At the r2SCAN meta-GGA level, tetragonal GaRh₂Sc₃ (P4/mmm) shows a resistivity times mean free path along worst axis of 19.6 ×10⁻¹⁶ Ω m².
At the r2SCAN meta-GGA level, Cu6ZnAl5 (Immm) shows a resistivity times mean free path along worst axis of 13.6 ×10⁻¹⁶ Ω m².
At the r2SCAN+rVV10 level, Ba2Sc2Sb2As (I4/mmm) shows a resistivity times mean free path along worst axis of 62.8 ×10⁻¹⁶ Ω m².
At the r2SCAN meta-GGA level, tetragonal Ni₃Co (I4/mmm) shows a resistivity times mean free path along worst axis of 9.27 ×10⁻¹⁶ Ω m² and a spin polarisation of current of 52 %.
At the r2SCAN meta-GGA level, tetragonal Sn₂Ga₂Zn (P4/mbm) shows a resistivity times mean free path along worst axis of 12.0 ×10⁻¹⁶ Ω m².
According to r2SCAN meta-GGA, PtCuGa4 (P4/mmm) has a resistivity times mean free path along worst axis of 10.4 ×10⁻¹⁶ Ω m².
According to r2SCAN meta-GGA, Sr8CuGa2 (C2/m) has a resistivity times mean free path along worst axis of 81.2 ×10⁻¹⁶ Ω m².
According to r2SCAN meta-GGA, TaPdAu4 (C2/m) has a resistivity times mean free path along worst axis of 21.3 ×10⁻¹⁶ Ω m².